DFT results

MACE-MPA-0 (machine-learned potential) run on Ti3MoSi4 (space group Cmc21, No. 36) (remark: without LO-TO splitting) finished: top optical phonon = 414 cm-1
MACE-MPA-0 (machine-learned potential) run on Ni2Zn2Ge (space group P-3m1, No. 164) (remark: without LO-TO splitting) finished: top optical phonon = 239 cm-1
PET-MAD-S 1.6 (machine-learned potential) run on Ag4Sn2Se5 (space group R-3m, No. 166) (remark: without LO-TO splitting) finished: top optical phonon = 183 cm-1
PET-OMat-S (machine-learned potential) run on MnSnSb2O8 (space group Cmmm, No. 65) (remark: not the ground state; without LO-TO splitting) finished: top optical phonon = 702 cm-1
PET-OMat-S (machine-learned potential) run on WRu3CoSi5 (space group P4mm) (remark: without LO-TO splitting) finished: top optical phonon = 448 cm-1
PET-OMat-S (machine-learned potential) run on In2B2PAs3 (space group Cm, No. 8) (remark: without LO-TO splitting) finished: top optical phonon = 593 cm-1
PET-OMAD-S (machine-learned potential) run on La8Al2Ge (space group C2/m, No. 12) (remark: without LO-TO splitting) finished: top optical phonon = 219 cm-1
MACE-MPA-0 (machine-learned potential) run on Sr2Ni3 (space group P-3m1, No. 164) (remark: without LO-TO splitting) finished: top optical phonon = 242 cm-1
PBEsol run on ScNi2Cu4 (space group I4/mmm) (remark: without LO-TO splitting) finished: top optical phonon = 329 cm-1
r2SCAN run on CoCuSn6 (space group R-3, No. 148) (remark: without LO-TO splitting) finished: top optical phonon = 241 cm-1
PET-OMAD-S (machine-learned potential) run on LaRuSn (space group C2/m, No. 12) (remark: without LO-TO splitting) finished: top optical phonon = 223 cm-1
PBEsol run on AuAgSn2 (space group P21/m, No. 11) (remark: without LO-TO splitting) finished: top optical phonon = 139 cm-1